Computed values

| compound | case | method | remark | result |
|---|---|---|---|---|
| amorphous InGaZnO4 generated with a cooling rate of 3 K/ps | O atom (bonded to 1 In, 1 Ga and 1 Zn; 3.10 Å from the defect) at an O vacancy (charge +2; the missing O was bonded to 2 In, 1 Ga and 1 Zn; nearest metals Zn at 2.0 Å, In at 2.4 Å, Ga at 2.6 Å, In at 2.8 Å and Zn at 3.2 Å) | r²SCAN | such values missed their lab check; a learned potential made the glass | ¹⁷O C_Q 5.28 MHz; electric field gradient asymmetry parameter 0.26 |
| amorphous oxide with a metal composition of In:Ga:Zn = 1:1:2 | O atom (bonded to 2 In and 1 Ga; 3.19 Å from the defect) at an O vacancy (charge +2; the missing O was bonded to 1 In, 1 Ga and 2 Zn; nearest metals Zn at 2.4 Å, In at 2.5 Å, Zn at 2.7 Å, Zn at 2.9 Å and Ga at 3.0 Å) | HSE06 on r2SCAN geometries | such values missed their lab check; a learned potential made the glass; includes a lasting rearrangement of the glass | ¹⁷O C_Q 4.73 MHz |
| Ga2O3 with an amorphous structure | O atom (bonded to 4 Ga; 3.01 Å from the defect) at interstitial H (charge -1; as H on metal; nearest metals Ga at 1.5 Å, Ga at 2.7 Å, Ga at 2.9 Å, Ga at 3.1 Å and Ga at 3.4 Å) | r²SCAN | such values missed their lab check; a learned potential made the glass; usually not the lowest form at this charge | ¹⁷O C_Q -1.93 MHz; electric field gradient asymmetry parameter 0.25 |
| In2O3 with an amorphous structure | O atom (bonded to 3 In; 2.75 Å from the defect) at an O vacancy holding two H (charge 0; as two H on metals; the missing O was bonded to 4 In; nearest metals In at 1.8 Å, In at 2.4 Å, In at 2.5 Å, In at 3.1 Å and In at 3.7 Å) | LAK on r2SCAN geometries | such values missed their lab check; a learned potential made the glass | ¹⁷O C_Q 4.35 MHz |